Computed values

| formula | case | theory | shortest bond from adsorbate Cl to surface Zr [Å] | shortest bond from adsorbate B to surface O [Å] | shortest hydrogen bond (O-H···Cl, from the surface's H to the acceptor) [Å] | largest change in B-Cl bond length on adsorption [Å] |
|---|---|---|---|---|---|---|
| BCl3 adsorbed on hydroxylated monoclinic ZrO2(001), with 7.5 bridging OH per nm² | coverage 0.93 per nm², intact | r2SCAN+rVV10 | 2.75 | 1.40 | 2.05 | 0.228 |